Simulation summary

According to r2SCAN+SOC, AuSnSb (gold tin antimonide) (P213, no. 198) (remark: doubtful: it includes the strain energy of another functional's geometry) has a heat of formation of -0.12 eV per atom.
At the DFT-PBEsol level, Sc6ZnSe5 (scandium zinc selenide) (C2/m, no. 12) (remark: without LO-TO splitting) shows a maximum zone-center phonon frequency (no LO-TO splitting) of 250 cm-1.
At the r2SCAN+rVV10 level, P(Se) (7-fold site) in Rb2SrSn2Se4 (rubidium strontium tin selenide) (C2/m, no. 12) (substituted fraction x = 1/12) (remark: doubtful: it includes the strain energy of another functional's geometry) shows a ΔE_sub of 2.27 eV.
According to DFT-HSE06, the (100) surface of Ag2ClBr (Fmm2) (11.2 Å film) has an electron affinity of 3.95 eV.
According to DFT-HSE06, the (11-20) surface of CsRb4I5 (R-3m) (5.2 Å film) has a calculated lowest direct band-gap energy E_dir of 4.614 eV.
At the DFT-r2SCAN level, a (010) slab of Mn2Co3Si (manganese cobalt silicide) (Cmmm, no. 65) (17.9 Å thick film) shows a WF of 4.72 eV.
According to DFT-r2SCAN, V(Ga)^{0} (site 1 of 2) in Mn-Rh-Cu-Ga compound MnRh4CuGa2 (P4/mmm, no. 123) (32-atom supercell, referenced to the pure elements) (remark: not the ground state) has a formation energy of 4.02 eV.
According to DFT-r2SCAN, the Sc-Fe-Zn compound Sc5FeZn4 (P4/mmm, no. 123) has a N(E) within ~0.2 eV of EF of 0.678 states/eV per atom, a G_VRH of 51.79 GPa, an aggregate Young's modulus Y (VRH) of 130.2 GPa, an elastic tensor component C11 of 141.7 GPa, an elastic tensor component C12 of 60.23 GPa and an elastic tensor component C13 of 69.30 GPa.
At the DFT-HSE06 level, the (10-10) surface of Ta2IrAl3 (P63/mmc) (8.9 Å film) shows a N(E) within ~0.2 eV of EF of 0.311 states/eV per atom.
According to MACE-MPA-0 (machine-learned potential), NiI3 (P321) has a mean atomic volume of 32.8 Å³/atom.
According to DFT (LDA), a (110) slab of Zn-In compound ZnIn8 (I4/mmm, no. 139) (14.0 Å thick film) (remark: doubtful: it includes the strain energy of another functional's geometry) has a surface energy of 0.51 J m-2.
At the DFT-r2SCAN level, Y3ScGeBiTe2 (Pm) shows a mean atomic volume of 28.2 Å³/atom.
According to DFT-r2SCAN, In3PAs2 (Pm) has a unit-cell edge length a of 7.400 angstrom, a b-axis length of 4.272 angstrom and a c-axis length of 10.46 angstrom.
At the SG4 level, a (100)-oriented film of Pd-Cu-In compound Pd8CuIn2 (around 13 Å in thickness, indices relative to the ordered structure's axes, outermost In exchanged for Ga) shows a WF of 4.64 eV.
At the r2SCAN+D3(BJ) level, Nb2W2O11 (niobium tungsten oxide) (R-3m, no. 166) shows a conduction-band effective mass of 0.71 m0.
At the r2SCAN-L level, the W-Pt compound WPt8 (I4/mmm, no. 139) shows a N(E) within ~0.2 eV of EF of 0.904 states/eV per atom.
According to DFT-HSE06, a (11-20) slab of TiVMo2N4 (titanium vanadium molybdenum nitride) (P-6m2, no. 187) (4.2 Å thick film) has a N(E) within ~0.2 eV of EF of 0.363 states/eV per atom.
According to DFT-PBEsol, the (11-20) surface of CoNiCu6 (R3m) (5.0 Å film) has a magnetic moment per atom of 0.31 μB/atom.
According to DFT-r2SCAN, Mo(Ta)^{0} in Ta-Mo-Rh compound Ta2MoRh9 (P4/mmm, no. 123) (48-atom supercell, referenced to the pure elements) has a formation energy of 1.82 eV.
According to MS0, Ga(In) (next to 8 In and 4 Sn) in In-Sn compound In3Sn4 (I4/mmm, no. 139) (substituted fraction x = 1/15) has a N(E) within ~0.4 eV of EF of 0.478 states/eV per atom.
At the DFT-HSE06 level, a (11-20) slab of Ba-Ni-Cu compound BaNiCu2 (R3m, no. 160) (4.2 Å thick film) (remark: doubtful: it includes the strain energy of another functional's geometry) shows a surface energy of 0.81 J m-2.
At the r2SCAN+SOC level, Zr2MoSi2 (zirconium molybdenum silicide) (P4/mbm, no. 127) shows a N(E) within ~0.4 eV of EF of 0.367 states/eV per atom.
According to SOGGA, a (010) slab of CaBi2O4 (calcium bismuth oxide) (Fdd2, no. 43) (14.9 Å thick film) has an ionization potential (IP) of 4.62 eV.
At the DFT-HSE06 level, Zr(Ir)^{0} in Zr3IrN (zirconium iridium nitride) (Cmcm, no. 63) (30 atoms per supercell) shows a N(E) within ~0.4 eV of EF of 0.440 states/eV per atom.
At the DFT-PBEsol level, the (100) Si3Ge2Sn surface (I-4m2, no. 119) (hydrogen-terminated film, 4.0 Å thick) shows an ionization potential (IP) of 4.60 eV.
At the DFT-r2SCAN level, the (100) surface of TiPd2Au4 (C2/m) (4.5 Å film) shows a surface energy of 1.40 J m-2.
At the N12 level, the (110) surface of Hf4PdCu (P4/mmm) (9.0 Å film) shows a WF of 3.52 eV.
At the DFT-HSE06 level, the (110) surface of Mg4ZrZn5 (P4/mmm) (6.8 Å film) (remark: doubtful) shows a N(E) within ~0.2 eV of EF of 0.417 states/eV per atom.
According to rVV10, a sheet of Ta2Te2Se (C2/m) (1 layer) has a WF of 4.87 eV.
According to HISS, a (100) slab of HfNb4N5 (hafnium niobium nitride) (I4/m, no. 87) (10.5 Å thick film) has a N(E) within ~0.2 eV of EF of 0.271 states/eV per atom.
According to DFT-HSE06, a (100) slab of Ti-Pd compound Ti5Pd (Cmmm, no. 65) (4.4 Å thick film) has a N(E) within ~0.2 eV of EF of 1.145 states/eV per atom.
According to r2SCAN+D3(BJ), a neutral Ti vacancy in Zr2TiGe2 (P4/mbm) (30-atom cell, from the pure elements) has a formation energy of 2.70 eV.